Computed values

MgCdZrGeO6 (R3)
functional: r2SCAN
volume: 11.2 Å³ per atom